DFT results

| Crystal | Symmetry | System | Method | Remark | net spin moment [μB per atom] |
|---|---|---|---|---|---|
| trigonal FePtNi | #156 | +3% biaxial strain in the (0001) plane | optB86b-vdW | - | 1.3 |
| orthorhombic Cu<sub>5</sub>MnO<sub>4</sub> | #41 | - | DFT (r2SCAN) | - | 0.4 |
| rhombohedral GdYO<sub>2</sub> | #160 | - | r2SCAN+rVV10 | - | 2.0 |
| TiNiAl2 | Fm-3m | - | DFT (PBE) | doubtful | 0.3 |
| trigonal WVS3Se | P3m1 | - | DFT (r2SCAN) | - | 0.2 |
| monoclinic CdMnO<sub>2</sub> | #12 | +0.8% uniaxial strain along [100] | PBE+U | doubtful | 0.0 |
| tetragonal V<sub>2</sub>O<sub>2</sub>Se | #109 | at 1.5 GPa | DFT (PBEsol) | - | 0.5 |
| tetragonal MnFe<sub>2</sub>Ni<sub>3</sub> | #123 | +0.8% biaxial strain in the (001) plane | DFT (PBEsol) | - | 1.2 |
| rhombohedral Mn<sub>2</sub>Ni<sub>4</sub>MgSi | #166 | - | DFT (PBEsol) | - | 1.0 |
| CaRuO2Se | P4/mmm | at 15 GPa | DFT (PBE) | doubtful | 0.1 |
| orthorhombic FeCoF<sub>4</sub> | #65 | -2.4% uniaxial strain along [010], other dimensions held | hybrid DFT (HSE06) | - | 0.2 |
| tetragonal Mn<sub>3</sub>Fe<sub>3</sub>Sn<sub>2</sub> | #99 | - | RPBE | - | 1.6 |